First-principles data

Compound  Space group  System  Theory  Remark  Result
wurtzite Al₀.₆₇Sc₀.₃₃N doped with Be on 6.25% of cation sites and charge-compensated by vacancies on 2.08% of the N sites  -  stress-free, single Al₂₉Sc₁₆Be₃N₄₇ special quasirandom structure, lowest-barrier path found without constraints for polarization reversal in 48 formula units  DFT-PBEsol  not checked against measurements  energy barrier to polarisation reversal, ΔEb 49.4 meV per formula unit
2H-molybdenum diselenide  P6₃/mmc, #194  point defect Zr_Mo  G0W0@r2SCAN + r2SCAN+rVV10 relaxation energies  less sure for a partly filled d or f shell; a lower state may be missing; not converged with the cell's size; not checked against measurements  acceptor ionization energy (0/−1) 0.28 eV
a-InGaZnO₄ (cooling rate 270 K/ps)  -  In atom (bonded to 5 O at 2.02 to 2.46 Å), pristine, quenched model 4  DFT-r2SCAN  such values missed their lab check, which had only other elements; a learned potential made the glass  ¹¹⁵In quadrupole coupling C_Q (eQV_zz/h) 312 MHz; η (EFG) 0.25
In-Ga-Zn oxide (amorphous, 2:1:1 metal atomic ratio)  -  Ga atom (bonded to 4 O at 1.82 to 1.94 Å), pristine, quenched model 5  DFT-r2SCAN  such values missed their lab check; a learned potential made the glass  nuclear quadrupole coupling constant C_Q of ⁷¹Ga -21.2 MHz; η (EFG) 0.49
the gas-phase reaction MoOBr → MoBr + O  -  -  a collision-limit estimate on CCSD(T)//PBE0-D3(BJ) with Lindemann falloff  not checked against measurements  common logarithm of an upper bound to k in s⁻¹ at 300 °C, N₂ bath gas at 100 Pa -44.9
SiClF(a) → SiF(a) + Cl(a) on the Si-terminated (101̄2) face of TaSi₂  -  -  harmonic transition-state theory on RPBE//rev-vdW-DF2  the saddle is mainly another motion than the bond's breaking  log₁₀ of the forward rate constant kf (s⁻¹) at 200 °C 8.5; log₁₀ of the forward rate constant kf (s⁻¹) at 300 °C 9.1; log₁₀ of the forward rate constant kf (s⁻¹) at 400 °C 9.5; base-10 logarithm of the per-site reverse rate constant in s⁻¹ at 300 °C and unit coverages 6.4
aqueous-phase oxidation by the HO₂⁻ anion of the Si–H bond in SiGe modeled as a Si(GeH₃)F₂–H cluster  -  3 more waters included explicitly, 1 mol dm⁻³ etchant, oxidation proceeds stepwise  LC-ωPBE-D3(BJ)/SMD//B3LYP-D4  this method missed its lab check; the change with temperature is unreliable  log10 of the pseudo-first-order Eyring rate constant per bond in s⁻¹ at 80 °C and 1 mol/L etchant -0.6
wurtzite gallium(III) nitride  -  point defect Gaᵢ, total spin moment of 1 μB in the +2 charge state and 0 μB in the +1 charge state  DFT-r2SCAN  such energies were too low in their lab check  vertical emission energy for recombination of a conduction band electron with the defect in charge state +2 0.09 eV; optical ionization energy (vertical) for electron detrapping from charge +1 1.76 eV; vertical emission energy for recombination of a valence band hole with the defect in charge state +1 0.61 eV; vertical photoionisation energy for hole release from charge state +2 2.27 eV
pseudomorphic Ta/Ru(0001)  -  -  rev-vdW-DF2  the same calculation in r2SCAN+rVV10 missed its lab check on wetting  incremental formation energy per atom of layer 1 vs. unstrained bulk metal (negative values indicate wetting) 0.20 eV; formation energy per atom of monolayer 2 relative to the unstrained bulk metal 0.29 eV; formation energy per atom of monolayer 3 relative to the unstrained bulk metal 0.43 eV; Δγ = (EML/sub − E_sub − N E_bulk)/A 0.51 J/m2; first-layer binding energy per atom with respect to isolated gas-phase atoms (positive if bound) 8.05 eV; first-monolayer subsurface energy relative to the surface overlayer, per atom (negative if burial is favoured) -0.13 eV
amorphous Ga-Zn oxide (Ga:Zn = 1:2)  -  Ga atom (bonded to 4 O; 3.97 Å from the defect) at an O vacancy (charge +2; the missing O was bonded to 4 Zn; nearest metals Zn at 2.2 Å, Zn at 2.6 Å, Zn at 3.0 Å, Ga at 3.1 Å and Zn at 3.2 Å)  HSE06 on r2SCAN geometries  such values missed their lab check; a learned potential made the glass  nuclear quadrupole coupling constant C_Q of ⁷¹Ga 10.9 MHz
the reaction TaCp(CO)4* → Ta(cyclo[CCHCHCHCH])(CO)4* + H* on Al-terminated Al3Ta(110)  -  -  RPBE//rev-vdW-DF2  -  transition-state energy relative to the gas-phase reactant 2.12 eV
N2H4 adsorbed on Si(100)-(2×1), with one Cl on each dimer atom  -  coverage 0.85 per nm², intact  r2SCAN+rVV10  -  net QTAIM charge of the adsorbate 0.04 e; E_vac(after adsorption) − E_vac(before adsorption) -0.42 eV
Si–Si bond cleavage in the silicon cluster model Si(SiH₃)₂(OH)-SiH₃ by HF and acetic acid in aqueous solution  -  3 more waters included explicitly, 1 mol dm⁻³ etchant with its components already associated, proceeds associatively  LC-ωPBE-D3(BJ)/SMD//B3LYP-D4  this method missed its lab check  ΔG(separated reactants → reactant complex) at 25 °C 22.4 kJ mol⁻¹; Gibbs energy of activation Δ‡G for TS1 measured from the isolated reactants (formation of the Si-F bond, 25 °C) 70.3 kJ mol⁻¹; ΔG of the adduct intermediate with respect to the separate reactants at 25 °C 64.3 kJ mol⁻¹; Gibbs free energy of TS2 (Si–Si cleavage and H transfer) relative to the separated reactants at 25 °C 101.4 kJ mol⁻¹; Gibbs free energy of the product complex relative to the separated reactants at 25 °C -71.1 kJ mol⁻¹
CH₂CHNH₂ on the Ni/Si-terminated NiSi(010) surface (b < a < c setting)  -  -  r2SCAN+rVV10//rev-vdW-DF2  the same calculation in rev-vdW-DF2 missed its lab check on binding energies  Gibbs adsorption energy within the harmonic approximation at 200 °C and 10 Pa -1.33 eV; Gibbs adsorption energy within the harmonic approximation at 300 °C and 10 Pa -1.03 eV; Gibbs adsorption energy within the harmonic approximation at 400 °C and 10 Pa -0.73 eV
gas-phase reaction PbF4 → PbF3 + F  -  -  CCSD(T)//PBE0-D3(BJ)  -  BDE at 298 K 307.0 kJ mol⁻¹
[Ni(CH₅N)(H₂O)₅]²⁺(aq)  -  octahedral, triplet, ligand bound by 1 amine N; ligand, in any protonation state: methylamine  B3LYP-D4/C-PCM with no outer waters  -  internuclear distance between the most positively charged H and the O bonded to it 0.971 Å; zero point energy EZP 502.7 kJ mol⁻¹; coordination number of nickel 6
the reaction CH3C(O)CHCHCHC* → CH3C(O)CHCCHC* + H* on Ru(0001)  -  -  harmonic transition-state theory on optB88-vdW//rev-vdW-DF2  the same calculation in rev-vdW-DF2 missed its lab check on barriers  log₁₀ of the forward rate constant kf (s⁻¹) at 200 °C 10.5; log₁₀ of the forward rate constant kf (s⁻¹) at 300 °C 11.0; log₁₀ of the forward rate constant kf (s⁻¹) at 400 °C 11.4; base-10 logarithm of the per-site reverse rate constant in s⁻¹ at 300 °C and unit coverages 8.0
pentatitanium trisilicide  P6₃/mcm, #193  -  r2SCAN + Boltzmann transport  this method missed its lab check  electron-phonon resistivity at 295 K along [100] 60.8 μΩ cm; electrical resistivity due to phonon scattering at 295 K, current along c 30.2 μΩ cm; direction-averaged phonon-limited resistivity at 295 K 45.5 μΩ cm
gaseous RuI2  -  name: ruthenium diiodide  ωB97M-V//ωB97X-D3(BJ)  not checked against measurements; probably a little low, as the bonds to iodine come out too short  EA_v 3.06 eV; vertical electron detachment energy of the anion 3.15 eV
the reaction CNH* → CN* + H* on ScSi(010)  -  -  non-spin-polarized r2SCAN+rVV10//rev-vdW-DF2  the same calculation in rev-vdW-DF2 missed its lab check; these minima needn't be the lowest  ETS − E_min, with min the local minimum just before the transition state 0.143 eV; reverse barrier height measured from the first local minimum past the saddle point 1.603 eV
In-Ga-Zn oxide (amorphous, 2:2:1 metal atomic ratio)  -  pristine, quenched model 7  r2SCAN ΔSCF  such values missed their lab check; a learned potential made the glass  Δ(ΔBE) vs. crystalline In₂O₃ (mean O 1s BE minus mean In 3d BE) 0.05 eV; shift in mean XPS binding energy difference (O 1s − Ga 2p), referenced to crystalline β-phase Ga₂O₃ -0.33 eV; Δ(ΔBE) vs. crystalline ZnO (mean O 1s BE minus mean Zn 2p BE) -0.30 eV
3C-SiC  F-43m  Hf on Si's site, neutral, 1e20 defects/cm³  r2SCAN + T-matrix and Boltzmann transport  this method missed its lab check  mean rate of pure mass-difference scattering of phonons by defects at 2 THz 2.9 ns⁻¹; mean rate of pure mass-difference scattering of phonons by defects at 3 THz 34 ns⁻¹; mean rate of pure mass-difference scattering of phonons by defects at 4 THz 530 ns⁻¹; mean rate of pure mass-difference scattering of phonons by defects at 6 THz 150 ns⁻¹; mean rate of pure mass-difference scattering of phonons by defects at 8 THz 66 ns⁻¹; mean rate of pure mass-difference scattering of phonons by defects at 12 THz 62 ns⁻¹
atomic H adsorbed on Ir(111) precovered with 7.8 O per nm²  -  1.03 nm² cell  r2SCAN+rVV10//rev-vdW-DF2  the same calculation in rev-vdW-DF2 missed its lab check on clean surfaces  formation energy relative to H₂(g) -0.22 eV; adsorption energy relative to that on the clean surface (positive = destabilized) 0.41 eV
wurtzite AlN with Sc on 8.33% of the cation sites  -  (0001) film at -2% biaxial strain, one quasi-random Al44Sc4N48 cell, single domain  DFT-PBEsol  not checked against measurements  e33 1.36 C/m2; e31 -0.76 C/m2; e15 -0.47 C/m2; effective piezoelectric stress coefficient e31,f of a clamped film -1.22 C/m2
cobalt  P6₃/mmc, #194  cleavage fracture on a (0001) plane decorated with As_Co substitutional defects, 1 As per 4 primitive in-plane unit cells (planar density 4.78 × 10¹⁴ cm⁻²), electrically neutral cell, fracture plane between layers initially 1.98 Å apart  DFT-PBEsol  not checked against measurements  change in unrelaxed cleavage energy per As atom with respect to the pristine crystal -1.36 eV; peak tensile stress in unrelaxed cleavage 30.2 GPa; relative change in cohesive strength (peak traction) vs. the pure crystal -16.8 %
metathesis reaction HfI₄ + Al(CH₃)₃ → Hf(CH₃)I₃ + Al(CH₃)₂I in the gas phase  -  -  ωB97M-V//ωB97X-D3(BJ)  not checked against measurements  molar reaction enthalpy ΔrH at T = 298 K 8.9 kJ mol⁻¹; ΔG_rxn (100 °C, 1 bar) -2.3 kJ mol⁻¹; ΔG_rxn (200 °C, 1 bar) -6.1 kJ mol⁻¹; ΔG_rxn (300 °C, 1 bar) -10.1 kJ mol⁻¹; ΔG_rxn (400 °C, 1 bar) -14.3 kJ mol⁻¹
amorphous SiO2 with 4.1 OH per nm²  -  reaction [C5H13O2Si]* + Mo(cht)(CO)3 → [C5H13O2Si]Mo(cht)(CO)2* + CO (Mo(cht)(CO)3 = tricarbonyl(cycloheptatriene)molybdenum) at a full inhibitor layer of trimethoxy(propyl)silane (bound by Si(nPr)(OMe)3 + H* → SiC5H13O2* + CH4O; 2.8 per nm²), 1.45 nm² cell, gas at 10 Pa  transition-state theory on optB88-vdW//r2SCAN+rVV10  not checked against measurements; an unconfirmed saddle; one patch of a glass that a learned potential made; the slab has a lower form; with estimated vibrations  Arrhenius activation energy for reaction from the adsorbed state (250 °C) 1.80 eV; base-10 logarithm of the unimolecular rate constant from the adsorbed state in s⁻¹ at 250 °C -4.7; log10 kr (reverse reaction, kr in s⁻¹) at 250 °C 11.7; log10 of the fraction of impinging molecules that react at 250 °C -16.2
copper  Fm3̄m, #225  [010]-oriented step edge on the (100) face, obtained from the unreconstructed stepped (401) surface with single-layer steps and 7.1 Å terraces  r2SCAN+rVV10 on rescaled PBEsol geometries  this method missed its lab check  ledge formation energy per edge repeat unit 327 meV; ledge energy per unit length 91.6 meV/Å
gas-phase reaction Ni(dmap)2 + NH3 → Ni(NH2)(dmap) + Hdmap  -  dmap: 1-dimethylamino-2-propoxo  ωB97M-V  not checked against measurements; the saddle lies below the separated products; unsure, as CCSD(T) disagrees; a ground state's spin is unsure; spin-contaminated; the products need a change of spin; the barrier from the reactants' complex may be much higher  ΔH‡ (298 K), one step, relative to separated reactants 69.1 kJ mol⁻¹; apparent Gibbs free energy barrier of the single step at 298 K and 1 bar, relative to infinitely separated reactants 113 kJ mol⁻¹; apparent Gibbs free energy barrier of the single step at 500 K and 1 bar, relative to infinitely separated reactants 144 kJ mol⁻¹; apparent Gibbs free energy barrier of the single step at 700 K and 1 bar, relative to infinitely separated reactants 174 kJ mol⁻¹; ΔS‡ (298 K, 1 bar), one step, relative to separated reactants -147 J/(mol K)
gas-phase dissociation i-C3F7 → CF3CF + CF3  -  parent molecule: heptafluoroisopropyl radical  r2SCAN-D4//ωB97X-D3(BJ)  not checked against measurements  bond dissociation energy at 0 K 3.91 eV
pristine α-Al₂O₃(0001)  -  ordered monolayer of the amine C8H19N (R-NH2 → RNH2*, R = octyl), packing density 5.11 molecules/nm², 1 per supercell  optB88-vdW on rev-vdW-DF2 geometries  this kind of calculation missed its lab check; such changes were mostly too negative  work function change upon coating (vacuum level shift, no band bending) -3.75 eV
clean (100)-oriented TiN surface  -  reaction TiI4 → TiI3* + I*, 1.16 nm² supercell, gas pressure 10 Pa  transition-state theory on rev-vdW-DF2//r2SCAN+rVV10  this method missed its lab check on sticking probabilities  Arrhenius activation energy for reaction from the adsorbed state (250 °C) 0.74 eV; base-10 logarithm of the unimolecular rate constant from the adsorbed state in s⁻¹ at 250 °C 5.9; log10 kr (reverse reaction, kr in s⁻¹) at 250 °C 11.9; log10 of the one-way (forward) rate per site in s⁻¹ at 250 °C, with no reverse reaction 4.0